CoCu5 (No. 12) was studied in r2SCAN, where its net magnetization equals 0.0 μ_B/atom.

layered double perovskite Cs4CuSb2Cl12 was studied in r2SCAN+rVV10, where its net magnetization equals 0.0 μ_B/atom.

Within r2SCAN, NaBa3RuO6 (R-3c) is found to have a net magnetization of 0.0 μ_B/atom.

Within r2SCAN, EuTa6O16 (Amm2) is found to have a net magnetization of 0.3 μ_B/atom.

Within r2SCAN, Y6Ni2Ge (No. 71) is found to have a net magnetization of 0.0 μ_B/atom.

Within r2SCAN, Hf2Fe2Zn (No. 71) is found to have a net magnetization of 0.0 μ_B/atom.

AgPu(SO4)2 (C2/m) was studied in r2SCAN, where its net magnetization equals 0.4 μ_B/atom.

Ca13Nb3Si8O36 (No. 1) was studied in r2SCAN, where its net magnetization equals 0.0 μ_B/atom.